DFT results

aluminum (111) (clean starting surface, added fluorine coverage 21.8 nm⁻²), recoil ejection of F from the surface, single recoil event of 9.782 eV, outermost F knocked outward at 0° to the surface normal, 2 F-Al bonds to the substrate, 0.83 nm² supercell at 0 K by r2SCAN molecular dynamics (remark: the fragment may still share charge with the slab where its flight was stopped) → perpendicular kinetic energy E⊥ of F at 5.53 fs 8.47 eV, perpendicular kinetic energy E⊥ of F at 11.71 fs 6.26 eV, perpendicular kinetic energy E⊥ of F at 17.67 fs 4.68 eV, perpendicular kinetic energy E⊥ of F at 26.07 fs 3.28 eV, perpendicular kinetic energy E⊥ of F at 36.06 fs 2.33 eV, perpendicular kinetic energy E⊥ of F at 45.71 fs 1.83 eV